Calculated properties

| crystal | case | method | remark | result |
|---|---|---|---|---|
| Zn2SnO4 (P4122) with In replacing 6.25% of the Zn atoms, i.e. 1.5×10²¹ In atoms per cm³ | periodic array of neutral dopants, site beside 6 O, at the undoped r2SCAN lattice, site symmetry 2, no spin-orbit coupling | LAK on r²SCAN geometries | the same calculation in HSE06 missed its lab check; another form is close in energy, and other methods may prefer it | optical effective mass along the c axis (undoped host, rigid bands, same electron concentration) 0.460 m_e; free-carrier optical mass for light polarized perpendicular to c (rigid-band host, equal electron concentration) 0.470 m_e |
| InAlP2:Zn (P-4m2, 12.5% of In sites, [Zn] = 1.4×10²¹ cm⁻³) | ordered alloy, periodic array of neutral dopants, at the undoped r2SCAN lattice, no spin-orbit coupling | HSE06 on r²SCAN geometries | this method missed its lab check | m_opt,c of the pristine host under rigid-band hole doping to the same carrier concentration 0.690 m_e; Drude optical mass transverse to c for the rigid valence bands of the undoped host with the same number of holes 0.656 m_e |
| wurtzite CdSe (P63mc) with I on 1.39% of the Se sites (2.4×10²⁰ cm⁻³) | periodic array of neutral dopants, at the undoped r2SCAN+rVV10 lattice, no spin-orbit coupling | TASK on r²SCAN geometries | the same calculation in HSE06 missed its lab check | optical effective mass along the c axis (undoped host, rigid bands, same electron concentration) 0.252 m_e; free-carrier optical mass for light polarized perpendicular to c (rigid-band host, equal electron concentration) 0.288 m_e |
| heavily cerium-doped ZnO (P63mc, 2.78% of the zinc replaced, 1.2×10²¹ dopant atoms/cm³) | periodic array of neutral dopants, at the undoped r2SCAN lattice, site symmetry m, no spin-orbit coupling | TASK on r²SCAN geometries | the same calculation in HSE06 missed its lab check; another form is close in energy, and other methods may prefer it | optical effective mass along the c axis (undoped host, rigid bands, same electron concentration) 0.447 m_e; free-carrier optical mass for light polarized perpendicular to c (rigid-band host, equal electron concentration) 0.467 m_e |
| α-Ga2O3 (R-3c) with Cl on 1.04% of the O sites (6.5×10²⁰ cm⁻³) | periodic array of neutral dopants, at the undoped r2SCAN lattice, no spin-orbit coupling | LAK on r²SCAN geometries | the same calculation in HSE06 missed its lab check | optical effective mass along the c axis (undoped host, rigid bands, same electron concentration) 0.389 m_e; free-carrier optical mass for light polarized perpendicular to c (rigid-band host, equal electron concentration) 0.371 m_e |
| Cl-doped 2H-MoS2 (P63/mmc, 6.25% of S sites substituted, 2.3×10²¹ cm⁻³) | bulk layered crystal, periodic array of neutral dopants, at the undoped r2SCAN+rVV10 lattice, site symmetry 3m, no spin-orbit coupling | HSE06 on r²SCAN+rVV10 geometries | this method missed its lab check; another form is close in energy, and other methods may prefer it | optical effective mass along the c axis (undoped host, rigid bands, same electron concentration) 1.24 m_e; free-carrier optical mass for light polarized perpendicular to c (rigid-band host, equal electron concentration) 0.636 m_e |
| γ-InSe (R3m) with 2 at.% of the In sublattice occupied by Si (3.4×10^20 cm^-3) | bulk layered crystal, periodic array of neutral dopants, site beside 3 Se and 1 In (in its layer's lower half, along z), at the undoped r2SCAN+rVV10 lattice, site symmetry 3m, no spin-orbit coupling | TASK on r²SCAN+rVV10 geometries | the same calculation in HSE06 missed its lab check; another form is close in energy, and other methods may prefer it | optical effective mass along the c axis (undoped host, rigid bands, same electron concentration) 0.358 m_e; free-carrier optical mass for light polarized perpendicular to c (rigid-band host, equal electron concentration) 0.364 m_e |
| P-4m2 phase of InAlP2 with magnesium substituted for 3.12% of its indium atoms (3.4×10²⁰ dopants per cm³) | ordered alloy, periodic array of neutral dopants, at the undoped r2SCAN lattice, no spin-orbit coupling | r2SCAN | the same calculation in HSE06 missed its lab check | m_opt,c of the pristine host under rigid-band hole doping to the same carrier concentration 0.715 m_e; Drude optical mass transverse to c for the rigid valence bands of the undoped host with the same number of holes 0.541 m_e |